DFT results

r2SCAN+DMFT at 600 K with U = 9.2 eV and a fixed double counting, paramagnetic predicts that MgNi2P4 in Fddd (u: 9.2, double counting: fixed, bands: r2scan, kelvin: 600) has a gap in the paramagnetic DMFT spectral function of 0.0 eV, a m*/m$_{band}$ (DMFT) of 1.18, a γ$_{DMFT}$ per f.u. of 8.7 mJ/(mol K²), a largest dynamically screened local magnetic moment along a single axis in the paramagnetic phase (DMFT) of 0.07 Bohr magnetons and a maximum instantaneous local moment along a single axis (DMFT) of 0.95 Bohr magnetons.